Calculated properties

Compound  Symmetry  Theory  Distance between the nearest ruthenium and bromine atoms [Å]  Distance between the nearest silver and bromine atoms [Å]
Ag3 Br7 Ru1  Cm, #8  r2SCAN+rVV10  2.47  2.61